Computed values

Within RPBE + transition-state theory with a kT/h prefactor, a threefold-coordinated Si atom with one dangling bond and three O neighbours, near the interface between SiO2 and Si(110) (4.3 Å into the amorphous SiO2 from interface 2, total charge 0, reaction: Si-H + H′2 → Si-H′ + HH′) (remark: one path at one site in one model; the same calculation in HSE06 missed its lab check) is found to have a log10 k_f (k_f in s⁻¹, ZPE-corrected) at 125 °C of -16.8, a log10 k_f (k_f in s⁻¹, ZPE-corrected) at 400 °C of -4.4, a log10 of the ZPE-corrected reverse rate constant in s⁻¹ at 125 °C of -18.7 and a log10 of the ZPE-corrected reverse rate constant in s⁻¹ at 400 °C of -5.5.